Computed values

| formula | symmetry | case | theory | minimum N-Ru distance [Å] |
|---|---|---|---|---|
| Ru | P63/mmc | Ta-N pair (Ta on Ru's site and interstitial N), 96-site supercell, 4.29 Å apart, sharing 1 host neighbour, N beside 6 Ru | DFT-r2SCAN | 1.98 |